Simulation summary

PBEsol on rescaled r2SCAN geometries predicts that a free-standing (10-11) slab, 0.67 nm thick, of hexagonal Ti (titanium) [P63/mmc] (6 atomic layers thick, outermost Ti layer on each side 0.37 Å from the subsurface layer before relaxation) (remark: this method missed its lab check on elements' work functions) has a work function of 4.21 eV.
RPBE on rescaled r2SCAN geometries predicts that a freestanding [110]-oriented nanowire, 0.48 nm in diameter, of tetragonal Al3Zr (zirconium trialuminide) [I4/mmm] (D0₂₃ structure, repeat unit Al4Zr2 (6 atoms)) (remark: this method missed its lab check on elements' work functions) has a work function of 3.83 eV.
PBEsol on rescaled r2SCAN geometries gives a freestanding [100]-oriented nanowire, 0.76 nm in diameter, of cubic HfN (hafnium mononitride) [Fm-3m] (18 atoms/cell, cell formula Hf9N9) (remark: this method missed its lab check on elements' work functions) a work function of 2.67 eV.
PBEsol on rescaled r2SCAN geometries gives a free-standing 0.64 nm thick (110) film of AuAl2 [Fm-3m] (3 atomic layers) (remark: this method missed its lab check on elements' work functions) a work function of 4.61 eV.
PBEsol on rescaled r2SCAN geometries gives a free-standing 1.24 nm diameter [0001] nanowire of Pd2Si [P-62m] (30 atoms per repeat, as Pd20Si10) (remark: this method missed its lab check on elements' work functions) a work function of 4.65 eV.
DFT (r2SCAN) gives a free-standing (100) slab, 1.24 nm thick, of cubic Nb3Al (triniobium aluminide) [Pm-3n] (9-atomic-layer film, mixed Al–Nb termination at each surface) (remark: this method missed its lab check on elements' work functions; magnetic here, unlike the bulk, perhaps spuriously) a work function of 4.20 eV.
RPBE on rescaled r2SCAN geometries predicts that a free-standing 1.1 nm thick (001) film of ZrSi2 [Cmcm] (6 atomic layers) (remark: this method missed its lab check on elements' work functions) has a work function of 4.16 eV.
rev-vdW-DF2 gives a layer of adsorbed C5H7O2 on an Ir(100) slab (1.86 nm² cell, acac: acetylacetonate) (remark: a forced packing, past saturation) a Φ(θ = 5.4 nm⁻²) of 4.73 eV and a mean net charge per adsorbate from Bader analysis, coverage 5.4 per nm² of -0.62 e.
PBEsol on rescaled r2SCAN geometries gives a free-standing 0.66 nm thick (112) film of NbP [I41md] (6 atomic layers, unlike faces with the top one Nb-terminated, with 3.4 O atoms/nm² adsorbed in an ordered layer on the top face) (remark: this method missed its lab check on elements' work functions) a work function Φ averaged over both faces of 4.67 eV.
rev-vdW-DF2 gives NO adlayer on Al-terminated Ni2Al3(10-11) (A = 1.21 nm²) (remark: the surface itself rearranges) a Φ(θ = 9.9 nm⁻²) of 5.62 eV, a mean net charge per adsorbate from Bader analysis, coverage 9.9 per nm² of -2.28 e, a Φ(θ = 10.8 nm⁻²) of 5.77 eV and a mean net charge per adsorbate from Bader analysis, coverage 10.8 per nm² of -2.15 e.
rev-vdW-DF2 gives an adlayer of NH2 on Al/Ru-terminated RuAl(110) (1.01 nm² cell) a Φ(θ = 13.8 nm⁻²) of 2.83 eV and a mean net charge per adsorbate from Bader analysis, coverage 13.8 per nm² of -0.53 e.
DFT (r2SCAN) gives a free-standing (100) slab, 1.12 nm thick, of cubic TaC (tantalum monocarbide) [Fm-3m] (thickness of 5 atomic planes) (remark: this method missed its lab check on elements' work functions) a work function of 3.56 eV.